When GeO5PbSr (#15) is calculated with r2SCAN meta-GGA, the calculated minimum vertical gap between the valence and conduction bands is 2.10 eV and the calculated band gap in the presence of spin-orbit coupling is 1.94 eV.